DFT-r2SCAN predicts that interstitial H in amorphous In-W-O with an In/W atomic ratio of 14/1 (sample #5, 156 atoms) (remark: a learned potential made the glass; not checked against measurements) has an arithmetic mean of the energies at all O sites, relative to the lowest-energy form found, at charge +1 of 0.94 eV and a standard deviation of the O-site energies, all sites, +1 charge state of 0.36 eV.